Within DFT-LDA, yttrium gallium nitride (YGaN₂) (P3m1, #156) is found to have an effective mass of electrons of 0.16 m₀.